Simulation summary

* Tm2CoGe2 (space group C2/m): r2SCAN shear modulus 64.2 GPa, Young's modulus 159 GPa, Poisson ratio 0.24, density 9.58 g/cm³, hydrostatic bulk modulus 100 GPa, universal anisotropy index 0.10